Calculated properties

When Ru thermal ALD on Ru(0001) with RuH2(PF3)4 as the precursor and CH3CH(CH3)OH as the co-reactant (doses: 10 Pa for 2 s then 100 Pa for 10 s, with 5 s purges) is calculated with a mean-field microkinetic model on r²SCAN+rVV10//rev-vdW-DF2 (worse than guessing on published processes) (remark: this model missed its lab check; unlimited, CVD-like growth from an endless supply of gas, with solid C favoured), the net Ru growth per cycle (100 °C) is 0.22 atoms/nm².